Simulation summary

| compound | symmetry | method | result |
|---|---|---|---|
| Mn$_{3}$In$_{2}$Cl$_{8}$ | P6$_{3}$/mmc | r2SCAN+rVV10 | magnetization M 0.00 Bohr magnetons per atom |
| PdGeSb | P213 | DFT (r2SCAN) | ΔE$_{f}$ -0.17 eV/atom |